compound; symmetry; system; functional; remark; result
4H-SiC; P6₃mc, No. 186; C_{Si}–Hᵢ complex, 4H polytype, charge 0, spin 1/2, on the hexagonal site of Si, about Cs symmetry, nucleus: C with 3 C at 1.57 Å and 1 H at 1.65 Å, part of the defect and with the most spin; r²SCAN on HSE06 geometries; in a test radical the isotropic part was over 25% off the all-electron value; "A_iso(¹³C) 153 MHz; dipolar ¹³C hyperfine coupling constant T (A∥ = a_iso + 2T) 64.7 MHz"
cubic diamond (C); -; Ti_{C} defect, charge -1, spin 1/2, about D2d symmetry, nucleus: C with 4 C at 1.54 to 1.56 Å, 2.95 Å from the atom with the most spin, mean of 8 alike; PBEsol on HSE06 geometries; -; "A_iso(¹³C) 5.84 MHz; dipolar ¹³C hyperfine coupling constant T (A∥ = a_iso + 2T) 0.54 MHz; Voronoi atomic spin population ρ 0.005 electrons"